Calculated properties

formula & space group & case & method & remark & result \\
\hline
In$_{6}$P$_{4}$SbAs & Cm & - & mBJ & - & calculated bandgap energy 0.9 eV \\
WNiSi$_{4}$ & R$\bar{3}$m & 2.5 GPa & WC & doubtful & density of states within about 0.2 eV of the Fermi energy 0.194 states/eV per atom \\